{"formula": "Rh₅AuC₄", "sg": "R-3m", "xc": "r2SCAN meta-GGA", "density [g/cm³]": 10.43, "energy above competing phases [meV/atom]": 277, "cohesive energy [eV/atom]": 5.83, "states at Fermi level [per eV per atom]": 0.66}
{"formula": "TiVRu₄Ge₂", "sg": "R-3m", "case": "double counting: fixed, bands: r2scan, kelvin: 600", "xc": "r2SCAN+DMFT at 600 K with a fixed double counting", "magnetic ions' share of the states at the poorer edge of the gap by DMFT, taken as 0 if there is no gap or a wide band sets it [%]": 0.00}
{"formula": "SnSi", "sg": "F-43m", "case": "spin-restricted", "xc": "r2SCAN meta-GGA", "computed least direct gap [eV]": 1.02}
{"formula": "Mg₂Al₄ZrSiN₈", "sg": "Pm", "xc": "r2SCAN meta-GGA", "formation energy [eV per atom]": -1.50}
{"formula": "Cu3CrTe2S2", "sg": "Cmm2", "xc": "r2SCAN meta-GGA", "formation energy [eV per atom]": -0.32}
{"formula": "perovskite CaFeO₃", "sg": "Pnma", "xc": "r2SCAN+U", "magnetic moment [μB per atom]": 0.80}
{"formula": "Fe₂Be₁₅B₂", "sg": "R-3m", "xc": "r2SCAN meta-GGA", "volume [Å³ per atom]": 7.6}
{"formula": "FeAlGe₂", "sg": "P-3m1", "xc": "r2SCAN meta-GGA", "formation energy [eV per atom]": -0.08}
{"formula": "Cu₄FeTiO₆", "sg": "Cm", "xc": "r2SCAN+U", "volume [Å³ per atom]": 11.7}
{"formula": "BiCuVO₆", "sg": "Pc", "xc": "r2SCAN+rVV10", "formation energy [eV per atom]": -1.44}
{"formula": "Li₃In₂Se₄F", "sg": "Cmc2₁", "xc": "r2SCAN meta-GGA", "magnetic moment [μB per atom]": 0.00}
{"formula": "GdIBr", "sg": "R3m", "xc": "r2SCAN+rVV10", "remark": "the magnetic order is undecided", "magnetic moment [μB per atom]": 2.67}